DFT results

Crystal; Space group; Case; Theory; Remark; Result; lab value
ordered VGe0.5Si0.5As(001); No. 115; -; r²SCAN; -; surface energy 1.08 J/m²; -
β-HfNBr; No. 166; -; r²SCAN; -; magnetic moment 0.00 μB per atom; -
Be2 Si1; No. 225; -; r²SCAN; -; formation energy 0.25 eV per atom; -
ZrNbRh6; P63/mmc; -; r²SCAN; -; magnetic moment 0.00 μB per atom; -
Ga2 Ru1 Sb6; No. 2; -; r2SCAN+rVV10; -; volume 26.2 Å³ per atom; -
Al2Te3; Cc; -; r2SCAN+rVV10; -; formation energy -0.52 eV per atom; Al2Te3 (phase not stated): formation enthalpy -78 kcal/mol (298 K, combustion microbomb calorimetry)
Ga7 Se10; No. 5; -; r2SCAN+rVV10; -; "shear modulus 23 GPa; Young's modulus 57 GPa"; -
Ac4FeAl3O12; Im-3m; ion: H, by: interstitial, directions: 3; a search for hops corrected in HSE06 (with a learned potential, which alone relaxed some or all structures); here with no correction for the supercell's size; migration barrier for interstitial H in all three directions, by HSE06 0.23 eV; -
ordered Ge0.125Si0.875; No. 186; -; HSE; -; "calculated least direct gap 0.93 eV; calculated band gap with spin-orbit coupling 0.90 eV; density 2.74 g/cm³; energy above competing phases 10 meV/atom"; -
Pd14 Y5; No. 2; He_i; r²SCAN; -; change of the cell's net moment with one He atom added 0.00 μB; -
In2 Rb1 Te4 Tl1; No. 124; -; HSE; -; "calculated least direct gap 1.96 eV; calculated band gap with spin-orbit coupling 1.44 eV"; -
ordered CuGa0.5Al0.5Te2; No. 31; H_i; the study of a defect (r2SCAN+rVV10, against HSE06's band edges); -; defect's formation energy in mid-gap, under the growth that favours it 1.63 eV; -
As3 Ca2 Mg7 P3; No. 157; -; r²SCAN; -; "density 2.90 g/cm³; energy above competing phases 31 meV/atom; cohesive energy 3.34 eV/atom"; -
Cs1 S2 Tb1(0001); No. 194; -; r2SCAN+rVV10; -; surface energy 0.56 J/m²; -
Dy10 O34 Si9 Ti1; No. 8; -; r²SCAN; -; "density 5.70 g/cm³; energy above competing phases 43 meV/atom"; -
Au4 Pd3 Pt5; No. 2; -; GGA-PBEsol; -; "shear modulus 52 GPa; Young's modulus 145 GPa"; -
Ge2 Na3 S8 Y7; No. 1; -; HSEsol; -; volume 22.3 Å³ per atom; -
Y2UN3; Immm; -; r²SCAN; -; formation energy -1.82 eV per atom; -
Ir1 Si1(210); No. 198; -; r²SCAN; -; surface energy 1.62 J/m²; -
Ag2ZnSiSe4; I-4; interstitial H; the study of a defect (r2SCAN, against HSE06's band edges); -; defect's formation energy in mid-gap, under the growth that favours it 1.59 eV; -
CdOsO4; Cmmm; -; r²SCAN; -; bulk modulus 158 GPa; -
Co1 Ge2 Th1(105); No. 71; -; r²SCAN; on (105), next to Co; "barrier to splitting adsorbed H2 in r2SCAN 0.00 eV; transition-state energy for splitting H2 in r2SCAN -0.36 eV"; -
Cs1 O8 Pd2 Rh2(120); No. 84; -; r²SCAN; -; surface energy 1.11 J/m²; -
B8 Ba24 Cu1 O24 Sb7; No. 164; -; HSEsol; -; density 5.09 g/cm³; -
Sr3Ca(O2)4; I4/mcm; -; r²SCAN; -; "density 4.36 g/cm³; energy above competing phases 11 meV/atom; cohesive energy 4.59 eV/atom"; -
TiPt6In2; P-3m1; -; r²SCAN; -; "density 15.65 g/cm³; energy above competing phases 26 meV/atom; cohesive energy 5.56 eV/atom; states at Fermi level 0.58 per eV per atom"; -
ordered Hg0.25Cd0.75O; No. 121; -; HSE; -; "calculated least direct gap 0.48 eV; calculated band gap with spin-orbit coupling 0.43 eV"; -
N1 O2 Ti6(2-1-11); No. 162; -; r²SCAN; -; surface energy 1.91 J/m²; -
S4 Se8 Ta27; No. 12; -; a learned potential, on slabs that it relaxed and DFT didn't; -; "mean surface energy of the equilibrium shape, from slabs that a learned potential relaxed and DFT didn't 1.04 J/m²; share of the equilibrium shape on its main form of face, from slabs that a learned potential relaxed and DFT didn't 55 %; flatness of the equilibrium shape, from slabs that a learned potential relaxed and DFT didn't 3.11; elongation of the equilibrium shape, from slabs that a learned potential relaxed and DFT didn't 1.16; sphericity of the equilibrium shape, from slabs that a learned potential relaxed and DFT didn't 0.73"; -
Fe2 La3 Sb6; No. 13; -; r²SCAN; -; volume 27.5 Å³ per atom; -
Ba2P2Se6; P21/c; -; r²SCAN; -; "shear modulus 12 GPa; Young's modulus 31 GPa"; -
Cu3 Pa1 Se4; No. 215; -; r²SCAN; -; volume 25.2 Å³ per atom; -